Calculated properties

- Cd7S5Se2 (R3m), neutral cadmium vacancy defect (Vac_Cd) (site 4 of 7), 42-atom simulation cell: DFT-PBE mean outward relaxation of the nearest neighbours around the defect -0.014 Å, largest atomic shift in the host crystal 0.111 Å
- hawleyite (CdS), (1 1 0) surface plane, 8.4 Å thick layer: HSE06@PBE electron affinity χ 4.19 eV; vs expt.: CdS (P63mc): electron affinity 4.5 eV (n-type)
- SnBiSbTe4 (R3m), sheet, 1 layer: DFT-PBE (remark: doubtful) electron affinity χ 4.27 eV
- GeSi5 (I-4m2), (1 0 0) surface plane, 5.8-Å-thick slab passivated with hydrogen: DFT-PBEsol calculated lowest direct band-gap energy E_dir 1.370 eV
- Hf2LaKO6 (Imm2): DFT-r2SCAN calculated energy band gap 4.55 eV
- MnRh (Pm-3m), (110) surface, 10.6 Å film: DFT-PBEsol magnetic moment per atom 2.02 μ_B/atom
- wurtzite AlAs, substitutional phosphorus on the arsenic site (P_As), 1/24 substitution: DFT-r2SCAN a-axis lattice constant 3.999 Å, c lattice constant 6.578 Å, average of the 4 shortest interatomic distances from the doping site 2.394 Å, volume change per atom -0.452 %
- RbScO2 (P63/mmc), (11-20) surface, 6.6 Å film: DFT-PBE surface energy σ 0.51 J/m2
- CuO (P42/mmc), (1 0 1) surface plane, 10.3 Å thick layer: DFT-PBEsol near-Fermi-level density of states (DOS, window half-width ≈ 0.2 eV) 0.583 states/eV per atom
- Sn2CuAu (P-6m2), (11-20) surface plane, 10.6 Å thick layer: DFT-PBEsol workfunction 4.39 eV
- VTiSi4 (P2/c): rev-vdW-DF2 near-Fermi-level density of states (DOS, window half-width ≈ 0.4 eV) 0.373 states/eV per atom
- Si6GeC5 (Pm): GFN1-xTB (tight binding) atomic volume 13.2 Å3/atom